Calculated properties

Crystal  Space group  Case  Theory  Remark  Result
diamond-cubic Ge  Fd-3m  N on Ge's site next to a vacancy of Ge, in its lowest form at each charge  DD-r²SCAN  the spin is unsure  relaxation volume (charge -1, Fermi level at the valence band top) -32.9 Å³; relaxation volume (charge -1, Fermi level at the conduction band bottom) -40.7 Å³; slope of the formation energy with tensile biaxial strain in the (001) plane (charge -1, Fermi level at the valence band top) 197 meV/%; slope of the formation energy with tensile strain under uniaxial stress along [110] (charge -1, Fermi level at the valence band top, minimum over orientations) 30 meV/%; slope of the formation energy with tensile strain under uniaxial stress along [110] (charge -1, Fermi level at the valence band top, maximum over orientations) 163 meV/%
non-crystalline Al3O3N  -  reaction Al-N + H2 → Al-H + H-N of one molecule with one Al-N bond, site: 1.93 Å Al–N bond selected for low product energy, Al coordinated by 2 O and 2 N, leaving N by 4 Al, angles to the bond 100°, 107° and 107°  rev-vdW-DF2 on r²SCAN+rVV10 geometries  barely checked against measurements; a learned potential made the glass; other bonds change too; probably about 0.2 eV too low, to judge by coupled cluster on molecules; the search is unsure in glasses with a metal  transition-state energy (relative to the free gas and the empty glass) 2.50 eV; activation barrier (from the molecule's lowest state beside the bond) 1.21 eV
amorphous 3:2:1 indium-gallium-zinc oxide  -  Ga atom (bonded to 5 O; 3.53 Å from the defect) at an O vacancy holding two H (charge 0; as two H on metals; the missing O was bonded to 2 In and 2 Ga; nearest metals Ga at 1.6 Å, Ga at 1.9 Å, In at 2.9 Å, In at 3.4 Å and In at 3.5 Å)  r²SCAN  such values missed their lab check; a learned potential made the glass; includes a lasting rearrangement of the glass  quadrupole coupling C_Q of ⁷¹Ga 9.1 MHz; field-gradient asymmetry η 0.47
InGaZnO4 (IGZO)  P2/m  Zn-site Li (Li_Zn), row-type Ga/Zn arrangement, net charge: -1, defect symmetry: Cs  r²SCAN  -  mean distance from Li to 4 O neighbours (for the defect's Li) 1.981 Å; net spin moment 0 μB
polar o-phase (Pca21) Hf0.5Zr0.5O2 (111) layer between two grounded Pt (111) contacts  -  6 cation planes thick, ordered alloy, fcc Pt strained to fit the film, abrupt single-domain model, polarization counted from cubic fluorite, with 1/2 N added for each outermost cation at its top interface, polarized away from the top interface, at the interface that the polarization points away from  r²SCAN+rVV10  not checked against measurements; an electrode reconstructed  areal density of contacts from the film's Hf to the electrode's Pt 2.2 per nm²; shortest length of contacts from the film's Hf to the electrode's Pt 3.61 Å; mean length of contacts from the film's Hf to the electrode's Pt 3.61 Å
β-Si3N4(0001) functionalized with 6.0 NH2 and 6.0 NH per square nanometer  -  reaction N-H* + Ta(NtBu)(NMe2)3 → N-Ta(NtBu)(NMe2)2* + HNMe2 (first ligand exchange), 1.50 nm² supercell  transition-state theory on r²SCAN+rVV10  this method missed its lab check on barriers  log10 of the rate constant of crossing the barrier in s⁻¹ (from the adsorbed state, 100 °C) 4.6; log10 of the rate constant of crossing the barrier in s⁻¹ (from the adsorbed state, 200 °C) 6.3; log10 of the rate constant of crossing the barrier in s⁻¹ (from the adsorbed state, 300 °C) 7.4; log10 of the rate constant of crossing the barrier in s⁻¹ (from the adsorbed state, 400 °C) 8.2
bare Mo(110)  -  reaction B2H6 → H* + B2H5* (dissociative adsorption), 1.12 nm² cell  rev-vdW-DF2//r²SCAN+rVV10  not checked against measurements  adsorption energy before reaction (negative if bound) -1.10 eV; reaction energy (from the separated reactants to the product) -1.84 eV
the aqueous cleavage of the Si-C bond of Si(OSiH3)(OH)2-CH3 (a cluster model of a low-k organosilicate) by HF with H3O⁺  -  3 further explicit waters, etchant at 1 mol/L, its parts already together, associative path  LC-ωPBE-D3(BJ)/SMD//B3LYP-D4  this method missed its lab check  Gibbs energy barrier at 25 °C (largest rise from the reactants or any minimum reached first) 161.3 kJ/mol; log10 of the Eyring rate per bond in s⁻¹ (25 °C, 1 mol/L of preassociated etchant) -15.5
α-cristobalite SiO2(101) surface with 4.9 single silanol groups/nm²  -  reaction O-H* + SiHMe(OEt)2 → O-SiHMe(OEt)* + EtOH (first ligand exchange), 1.63 nm² supercell  r²SCAN+rVV10  -  H-O distance at the transition state (a bond that the reaction forms) 1.14 Å; Si-O distance at the transition state (a bond that the reaction forms) 2.02 Å; O-H distance at the transition state (a bond that the reaction breaks) 1.28 Å; Si-O distance at the transition state (a bond that the reaction breaks) 1.80 Å; lower bound on the transition state's imaginary frequency 692 cm-1
amorphous Al2O3 with 7.2 F per nm²  -  I atom (bonded to Si, and to Al of the surface) of intact adsorbed SiH2I2, coverage 0.90 per nm²  HSE06 ΔSCF on r²SCAN+rVV10 geometries  its lab check passed, but had no case like this; one small patch, and a learned potential made the glass; the surface is metastable, as it has a lower form  core-level I 3d5/2 binding energy (from the vacuum level of the adsorbate-free surface, calibrated to one measured line) 627.13 eV
Al(CH3)2Cl adsorbate on the CoAl(110) slab with mixed Al–Co termination and a pre-existing adlayer of 6.6 CO units per nm²  -  surface cell area 0.91 nm²  optB88-vdW//rev-vdW-DF2  the same calculation in rev-vdW-DF2 missed its lab check on clean surfaces; an adsorbed state may be short-lived; it may split as it lands; it binds differently on the clean surface  change in adsorption energy from the clean surface (positive if weaker) 0.38 eV
gaseous In(C5Me5)Me  -  name: methyl(pentamethylcyclopentadienyl)indium  G0W0@ωB97X-D3(BJ)//ωB97X-D3(BJ)  not checked against measurements  binding energy of occupied level 25 (counted from the highest, with levels of like energy grouped) 26.5 eV
reaction Ru(chd)(CO)3* → Ru(CO)3* + chd* on Al-terminated RuAl(100) precovered with 4.3 C2H5 per nm²  -  1.61 nm² cell, chd: 1,3-cyclohexadiene  rev-vdW-DF2  this method missed its lab check on clean surfaces' barriers  activation barrier from the adsorbed reactant 0.85 eV
polar orthorhombic (Pca21) HfO2 with Ba on 6.25% of the cation sites and Ta on 12.5% of the cation sites  -  σ = 0, single SQS configuration, Hf26Ta4Ba2O64  HSE06 on r²SCAN+rVV10 geometries  not checked against measurements  theoretical band gap (counting any defect levels) 4.51 eV
bare (110)-oriented tungsten surface  -  C atom (in C11H10Co2O5; bonded to O and Co, and to 3 W of the surface; one of 3 alike) of the adsorbed product of the step CCTBA → CO* + C11H10Co2O5* (CCTBA dissociates at its Co-C bond), adsorption density 0.88 nm⁻²  r²SCAN+rVV10  the product may have lower forms  bond length C-O 1.27 Å; bond length C-Co 1.86 Å; shortest bond length C-W (to the surface) 2.20 Å; longest bond length C-W (to the surface) 2.47 Å; height above the adsorbate-free surface's top heavy atom 1.7 Å
clean rutile TiO2(110) surface  -  etch step NF3(g) → 2 F (each on 1 Ti) + NF (on 1 O), with the surface's Ti-O parted (NF3 breaking its N-F bond), 1.15 nm² surface cell  RPBE//r²SCAN+rVV10  not checked against measurements; sensitive to the slab's thickness  activation barrier (from the adsorbed state) 0.68 eV; transition-state energy (relative to the separated reactants) 0.94 eV; reverse barrier 4.05 eV; overall barrier (largest rise from any state to a later one) 0.94 eV